Simulation summary

HSE06 gives a monoclinic Ni5O8(100) slab [C2/m] (4.5 Å film) (remark: not the ground state) an electron affinity of 4.27 eV.
WC gives a monoclinic KRuO3(010) slab [P21/c] (8.2 Å film) (remark: doubtful) an electron affinity of 3.49 eV.